Simulation summary

According to r2SCAN+rVV10, Ru(EtCp)2 adsorbed on bare θ-TaN(0001), ending in Ta (undissociated, 1.12 molecules/nm²) (remark: the program warned about an electronic state; partly dissociated, with a bond stretched by over 18%; the surface is metastable, as it has a lower form; at best metastable, as a reacted form is lower in r2SCAN+rVV10) has a shortest Ru-Ta bond length between adsorbate and surface of 2.66 Å, a shortest C-Ta bond length between adsorbate and surface of 2.17 Å, a shortest H-Ta bond length between adsorbate and surface of 2.01 Å, a largest adsorption-induced change in Ru-C bond length of 1.021 Å, a largest adsorption-induced change in C-C bond length of 0.159 Å and a largest adsorption-induced change in C-H bond length of 0.106 Å.

According to r2SCAN+rVV10, RuO4 adsorbate on the clean (110) surface of tantalum (coverage 0.81 per nm², reacted: split into RuO (on Ta) and 3 × O (on Ta), 3 Ru-O bonds opened) has a shortest Ru-Ta bond length between adsorbate and surface of 2.36 Å and a shortest O-Ta bond length between adsorbate and surface of 2.00 Å.